PBEsol predicts that HfCdNAs (No. 166) has a volume per atom of 17.7 Å³ per atom.